DFT results

r2SCAN+rVV10 predicts that wz-GaN:Zn,Ge with 8.33% Zn and 8.33% Ge as percentages of all cation sites (stress-free, one quasi-random Ga40Zn4Ge4N48 cell) has a mean q_B(Ga) of 1.67 e, a mean q_B(Zn) of 1.12 e, a mean q_B(Ge) of 2.06 e and a mean q_B(N) of -1.66 e.
r2SCAN+rVV10 gives tetragonal P42/nmc Hf₀.₅Zr₀.₅O₂ with Ga substituting 6.25% of the cation sites and charge-compensating vacancies on 1.56% of the O sites (stress-free, one quasi-random Hf15Zr15Ga2O63 cell) a mean q_B(Ga) of 1.99 e, a mean q_B(Hf) of 2.73 e, a mean q_B(Zr) of 2.70 e and a mean q_B(O) of -1.36 e.
r2SCAN+rVV10 predicts that the polar Pca2₁ phase of Hf₀.₅Zr₀.₅O₂ with 6.25 cat.% Ga and compensating vacancies on 1.56% of O sites ((001) film at -3% biaxial strain, one quasi-random Hf15Zr15Ga2O63 cell) has a mean q_B(Ga) of 2.03 e, a mean q_B(Hf) of 2.72 e, a mean q_B(Zr) of 2.68 e and a mean q_B(O) of -1.35 e.
r2SCAN+rVV10 gives wz-GaN:Mg,W with 37.5% Mg and 12.5% W as percentages of all cation sites (stress-free, one quasi-random Ga24Mg18W6N48 cell) a mean q_B(Ga) of 1.64 e, a mean q_B(Mg) of 1.70 e, a mean q_B(W) of 2.46 e and a mean q_B(N) of -1.76 e.
r2SCAN+rVV10 gives zinc blende GaN doped with 2.08% B on the cation sites (stress-free, one quasi-random Ga47BN48 cell) a mean q_B(Ga) of 1.65 e, a mean q_B(B) of 2.20 e and a mean q_B(N) of -1.67 e.
r2SCAN+rVV10 predicts that wurtzite GaN with Zn on 8.33% of the cation sites and Hf on 8.33% of the cation sites ((0001) film at -2% biaxial strain, one quasi-random Ga40Zn4Hf4N48 cell) has a mean q_B(Ga) of 1.67 e, a mean q_B(Zn) of 1.12 e, a mean q_B(Hf) of 2.32 e and a mean q_B(N) of -1.67 e.
r2SCAN+rVV10 predicts that wurtzite GaN with Gd on 8.33% of the cation sites ((0001) film at -2% biaxial strain, one quasi-random Ga44Gd4N48 cell) has a mean q_B(Ga) of 1.66 e, a mean q_B(Gd) of 1.89 e and a mean q_B(N) of -1.68 e.
r2SCAN+rVV10 gives w-GaN:Sc with Sc at 50% of cation sites ((0001) film at 0% biaxial strain, one quasi-random Ga24Sc24N48 cell) a mean q_B(Ga) of 1.64 e, a mean q_B(Sc) of 1.89 e and a mean q_B(N) of -1.76 e.
r2SCAN+rVV10 gives zinc blende GaN doped with 16.7% Y on the cation sites (stress-free, one quasi-random Ga40Y8N48 cell) a mean q_B(Ga) of 1.62 e, a mean q_B(Y) of 1.97 e and a mean q_B(N) of -1.68 e.
r2SCAN+rVV10 gives wz-GaN:Ca,Ge with 8.33% Ca and 8.33% Ge as percentages of all cation sites (stress-free, one quasi-random Ga40Ca4Ge4N48 cell) a mean q_B(Ga) of 1.66 e, a mean q_B(Ca) of 1.45 e, a mean q_B(Ge) of 2.05 e and a mean q_B(N) of -1.67 e.
r2SCAN+rVV10 gives w-Al₀.₇₅Sc₀.₂₅N:Ga with Ga at 50% of cation sites (stress-free, one quasi-random Ga24Sc12Al12N48 cell) a mean q_B(Ga) of 1.65 e, a mean q_B(Al) of 2.49 e, a mean q_B(Sc) of 1.89 e and a mean q_B(N) of -1.92 e.
r2SCAN+rVV10 gives layered hexagonal (held flat) GaN with Ca on 8.33% of the cation sites and Zr on 8.33% of the cation sites (stress-free, one quasi-random Ga40Ca4Zr4N48 cell) a mean q_B(Ga) of 1.67 e, a mean q_B(Ca) of 1.42 e, a mean q_B(Zr) of 2.33 e and a mean q_B(N) of -1.71 e.
r2SCAN+rVV10 predicts that Sc:GaN (layered hexagonal, held planar, 25 cat.% Sc, full dopant columns along [0001]) (stress-free, Ga36Sc12N48 cell) has a mean q_B(Ga) of 1.68 e, a mean q_B(Sc) of 1.90 e and a mean q_B(N) of -1.74 e.
r2SCAN+rVV10 gives h-BN-like GaN with 33.3% In substitution on the cation sublattice, layers constrained to be planar (clamped to the wurtzite phase's (0001) plane at 0% biaxial strain, one quasi-random Ga32In16N48 cell) a mean q_B(Ga) of 1.67 e, a mean q_B(In) of 1.63 e and a mean q_B(N) of -1.65 e.
r2SCAN+rVV10 gives w-GaN:B with B at 16.7% of cation sites ((0001) film at +3% biaxial strain, one quasi-random Ga40B8N48 cell) a mean q_B(Ga) of 1.65 e, a mean q_B(B) of 2.21 e and a mean q_B(N) of -1.75 e.
r2SCAN+rVV10 predicts that w-Ga₀.₇₅Sc₀.₂₅N:Lu with Lu at 12.5% of cation sites (stress-free, one quasi-random Ga30Sc12Lu6N48 cell) has a mean q_B(Ga) of 1.63 e, a mean q_B(Lu) of 1.95 e, a mean q_B(Sc) of 1.89 e and a mean q_B(N) of -1.74 e.